{"formula": "Zr2IrAuSn2", "sg": "R3m", "case": "Fe substituting for Ir, 1 in 4", "xc": "optB88-vdW", "M_tot per cell [μ_B]": 0.953, "maximum local spin moment [μ_B]": 0.804}
{"formula": "rutile (TiO2)", "case": "(110) face, 9.7 Å film", "measured": "TiO2 (rutile, P42/mnm): mean surface energy = 2.2 J/m² (anhydrous surface)", "xc": "r2SCAN+rVV10", "surface formation energy [J m-2]": 1.17}
{"formula": "trigonal ScGe2SbSe5", "sg": "P3m1", "xc": "rVV10", "calculated bandgap energy [eV]": 0.61}
{"formula": "monoclinic In4NPAs2", "sg": "Cm", "case": "(010) face, 6.2 Å film", "xc": "DFT (PBE)", "surface formation energy [J m-2]": 0.51}
{"formula": "hexagonal NaBaPdH3 (sodium barium palladium hydride)", "sg": "P63/mmc", "case": "Ca_Na defect, 1 in 6", "xc": "revPBE", "calculated largest spacing between adjacent energy levels near the Fermi level [eV]": 1.234, "calculated energy of the lowest unoccupied state relative to the highest occupied state [eV]": 0.033}
{"formula": "monoclinic GeC5Si2", "sg": "Cm", "case": "(010) face, 6.0 Å film", "xc": "r2SCAN meta-GGA", "IP [eV]": 5.29}
{"formula": "rhombohedral SnSb2Te4", "sg": "R-3m", "case": "2D form, 1 layer", "xc": "r2SCAN+rVV10", "electron affinity (EA) [eV]": 4.18}
{"formula": "trigonal Ga3ScAl2N6 (gallium scandium aluminum nitride)", "sg": "P31m", "case": "(10-10) face, 9.8 Å film", "xc": "PET-OMat-S (machine-learned potential)", "surface formation energy [J m-2]": 1.91}
{"formula": "monoclinic CsGeBr2I", "sg": "Pm", "case": "Br_i⁰ defect, 30-atom cell, from the pure elements", "xc": "DFT (PBE)", "remark": "doubtful: it includes the strain energy of another functional's geometry", "ΔEf [eV]": 0.05}
{"formula": "orthorhombic ordered Ba0.2Sr0.8O", "sg": "Immm", "case": "(010) face, 10.4 Å film", "xc": "DFT (PBEsol)", "mean nearest-neighbour distance [Å]": 2.496, "distance between the top and bottom atomic planes of the slab [Å]": 8.165, "shortest interatomic distance d_min [Å]": 2.435}
{"formula": "HgSnCO", "sg": "R3m", "case": "(11-20) surface, 3.6 Å film", "xc": "DFT (PBE)", "IP [eV]": 5.25}
{"formula": "tetragonal SrCaBa2Zr4O12", "sg": "I4/mmm", "xc": "DFT-LDA", "remark": "doubtful: it includes the strain energy of another functional's geometry", "E_f [eV/atom]": -3.75}
{"formula": "orthorhombic GaNbO4 (gallium niobium oxide)", "sg": "Pmc21", "case": "v_Ga⁰ defect, 24-atom cell, from the pure elements", "xc": "DFT-LDA", "remark": "doubtful: it includes the strain energy of another functional's geometry", "ΔEf [eV]": 5.98}
{"formula": "Nb3VN4", "sg": "P-6m2", "case": "(11-20) surface, 4.4 Å film", "xc": "DFT (PBE)", "mean density of states in a window of roughly ±0.2 eV centred on EF [states/eV per atom]": 0.743}
{"formula": "rhombohedral Sc2InAlO6 (scandium indium aluminum oxide)", "sg": "R3", "case": "Cd_Al defect, 1 in 4", "xc": "DFT (PBEsol)", "M_tot per cell [μ_B]": 1, "maximum local spin moment [μ_B]": 0.118}
{"formula": "CaH2O2", "sg": "P-3m1", "xc": "PBE+D3(BJ)", "calculated min. direct gap [eV]": 4.312}
{"formula": "rhombohedral Hf2Ti3CN4", "sg": "R-3m", "xc": "optB88-vdW", "mean density of states in a window of roughly ±0.4 eV centred on EF [states/eV per atom]": 0.367}
{"formula": "rhombohedral B4N3P", "sg": "R-3m", "case": "2D form, 3 layers", "xc": "HSE06@PBE", "calculated min. direct gap [eV]": 4.181}
{"formula": "Pd4SeS7", "sg": "R3", "xc": "DFT (PBE)", "E_f [eV/atom]": -0.20}
{"formula": "Bi2Te2Se", "case": "sheet", "xc": "HSE06@PBE", "remark": "doubtful", "IP [eV]": 5.73}
{"formula": "monoclinic ordered Hf0.6Zr0.4S2", "sg": "C2/m", "case": "2D form, 2 layers", "xc": "rSCAN", "calculated min. direct gap [eV]": 1.379}
{"formula": "Ga4TeSeS2", "case": "2D form", "xc": "DFT-LDA", "remark": "doubtful", "electron affinity (EA) [eV]": 4.13}
{"formula": "hexagonal Y2O3", "sg": "P-3m1", "case": "(0001) face, 11.8 Å film", "measured": "bulk Y2O3 (Ia-3): band gap = 5.6 eV (approximate)", "xc": "HSE06@PBE", "calculated bandgap energy [eV]": 5.74}
{"formula": "monoclinic ZnAg5Sb2 (zinc silver antimonide)", "sg": "Cm", "case": "close pair", "xc": "DFT (PBEsol)", "d_min(Zn–Zn) [Å]": 2.684}